Formula	Case	Method	Remark	Result
hydroxylated (101) surface of α-cristobalite SiO2, 4.9 OH nm⁻², all single silanols	reaction O-Co(C5H5)* + H2O2 → O-Co(OOH)* + CpH (co-reactant's ligand exchange; following O-H* + CoCp2 → O-Co(C5H5)* + CpH; the grafted Co is bonded to one O and one OH of the surface), lateral cell area of 1.63 nm²	transition-state theory on HSE06-D3(BJ)//r2SCAN+rVV10	r2SCAN+rVV10 missed its lab check on barriers; a lower path may exist; a spin crossing wasn't calculated; the products lie above the transition state; the reference surface isn't in its lowest form; the reference surface relaxed to a lower form; the surface rearranged as it relaxed	common logarithm of the barrier-crossing frequency per free site, in s⁻¹, from the gas at 1 Torr and 100 °C 0.4; common logarithm of the barrier-crossing frequency per free site, in s⁻¹, from the gas at 1 Torr and 200 °C 0.6; common logarithm of the barrier-crossing frequency per free site, in s⁻¹, from the gas at 1 Torr and 300 °C 0.7; common logarithm of the barrier-crossing frequency per free site, in s⁻¹, from the gas at 1 Torr and 400 °C 0.8; log₁₀ of the first-order rate constant for reaction from the adsorbed state, in s⁻¹, at 100 °C 7.3; log₁₀ of the first-order rate constant for reaction from the adsorbed state, in s⁻¹, at 200 °C 8.6
hydrogen-terminated germanium (110) with one Ge-H bond per top-layer atom	etch step (*Ge)(*GeH)2GeH + H2(g) → (*GeH)2GeH2 + *GeH (H2 breaking the Ge-Ge back bond), 1.36 nm² slab model	transition-state theory on RPBE//r2SCAN+rVV10	r2SCAN+rVV10 missed its lab check on barriers	log10 of the elementary-step rate per free surface site in s⁻¹ from the gas at p = 1 Torr and T = 25 °C -36.4; log10 of the elementary-step rate per free surface site in s⁻¹ from the gas at p = 1 Torr and T = 250 °C -18.6; log10 of the elementary-step rate per free surface site in s⁻¹ from the gas at p = 1 Torr and T = 600 °C -9.2
hydrogen-terminated silicon (111) with one Si-H bond per top-layer atom	etch step (*Si)3Si(CH3) + HCl(g) → (*Si)2SiCl(CH3) + *SiH (HCl breaking the Si-Si back bond), 1.15 nm² slab model	transition-state theory on rev-vdW-DF2//r2SCAN+rVV10	r2SCAN+rVV10 missed its lab check on barriers; a lower path may exist	log10 of the elementary-step rate per free surface site in s⁻¹ from the gas at p = 1 Torr and T = 25 °C -22.5; log10 of the elementary-step rate per free surface site in s⁻¹ from the gas at p = 1 Torr and T = 250 °C -11.6; log10 of the elementary-step rate per free surface site in s⁻¹ from the gas at p = 1 Torr and T = 600 °C -5.6; base-10 logarithm of the first-order rate constant in s⁻¹ for reaction of the adsorbed reactant at 25 °C -16.1; base-10 logarithm of the first-order rate constant in s⁻¹ for reaction of the adsorbed reactant at 250 °C -4.3